Calculated properties

monoclinic hafnium dioxide, W_Hf–C_O center, charge +1, spin 1/2, on the O site with 4 Hf at a mean 2.20 Å, about C1 symmetry, nucleus: O with 3 Hf at 2.15 to 2.29 Å and 1 W at 2.25 Å, 2.56 Å from the atom with the most spin by PBEsol on HSE06 geometries (remark: this charge is never the stable one) → isotropic ¹⁷O hyperfine coupling a -15.2 MHz, axial ¹⁷O hyperfine coupling b (A∥ = a + 2b) -5.84 MHz, quadrupole coupling eQVzz/h of ¹⁷O -2.39 MHz, net spin on the atom (in its Voronoi cell) 0.038 electrons
ordered Hf0.5Zr0.5O2 (Pc, no. 7), point defect Ag_Hf, polar orthorhombic phase, Hf and Zr in alternate (001) planes, charge +1, spin 1, about C1 symmetry, nucleus: O with 2 Hf at 2.09 to 2.13 Å, 1 O at 2.19 Å and 1 Zr at 2.20 Å, 6.3 Å from the atom with the most spin by PBEsol on HSE06 geometries (remark: a lower, rearranged state exists) → isotropic ¹⁷O hyperfine coupling a -17.6 MHz, axial ¹⁷O hyperfine coupling b (A∥ = a + 2b) -26.2 MHz, quadrupole coupling eQVzz/h of ¹⁷O -4.33 MHz, net spin on the atom (in its Voronoi cell) 0.338 electrons
α-aluminium oxide (R-3c, no. 167), Ge_Al–F_O center, charge -1, spin 1/2, about C1 symmetry, nucleus: O with 4 Al at 1.87 to 1.98 Å, 2.89 Å from the atom with the most spin by DD-PBE0 on HSE06 geometries (remark: this charge is never the stable one) → isotropic ¹⁷O hyperfine coupling a -64.6 MHz, axial ¹⁷O hyperfine coupling b (A∥ = a + 2b) -5.72 MHz, quadrupole coupling eQVzz/h of ¹⁷O 2.57 MHz, net spin on the atom (in its Voronoi cell) 0.057 electrons
alpha-quartz silicon dioxide, Zr_Si–P_Si center, charge 0, spin 1/2, about C1 symmetry, nucleus: O with 1 Si at 1.63 Å and 1 P at 1.64 Å, 1.64 Å from the atom with the most spin by PBEsol on HSE06 geometries (remark: this charge is never the stable one) → isotropic ¹⁷O hyperfine coupling a -157 MHz, axial ¹⁷O hyperfine coupling b (A∥ = a + 2b) -21.3 MHz, quadrupole coupling eQVzz/h of ¹⁷O -6.04 MHz, net spin on the atom (in its Voronoi cell) 0.143 electrons